DFT results

Calculations on the (011) surface of Hf16PtZn15O48 [P1] with r2SCAN (remark: may be polar) yield a surface energy of 1.5 J m⁻².

With r2SCAN, we obtain for the (102) surface of CaMgCd2Te4 [I-4] a surface energy of 0.3 J m⁻².

Calculations on the (130) surface of In3Li3SiTe4Se4 [Pc] with r2SCAN+rVV10 (remark: may be polar) yield a surface energy of 0.5 J m⁻².

With r2SCAN, we obtain for the (0001) surface of SiB38N37 [P3] a surface energy of 0.0 J m⁻².

Calculations on the (010) surface of CuGaBPO6 [Cc] with r2SCAN yield a surface energy of 0.5 J m⁻².

Calculations on the (0001) surface of BeNaP [P6_3/mmc] with r2SCAN+rVV10 yield a surface energy of 0.8 J m⁻².

With r2SCAN, we obtain for the (01-1) surface of K15Ga7Al8O28NH2F3 [P1] a surface energy of 0.9 J m⁻².

Calculations on the (210) surface of ScTiFe4 [F-43m] with r2SCAN yield a surface energy of 2.5 J m⁻².